First-principles data

1. NbI<sub>5</sub>/NbSi<sub>2</sub>(10-12) (Si-terminated): rev-vdW-DF2 (remark: some starts fell apart, so it may be short-lived) shortest Nb–Si bond length between adsorbate and surface 2.55 Å, nearest-neighbour distance from adsorbate Nb to surface Nb 3.37 Å, shortest I–Nb bond length between adsorbate and surface 2.84 Å, shortest I–Si bond length between adsorbate and surface 2.58 Å, r<sub>max</sub>(Nb–I), adsorbate-internal bonds 3.06 Å